Calculated properties

- Pd₂Te₃ in P3̄m1: DFT-PBEsol formation energy -0.36 eV per atom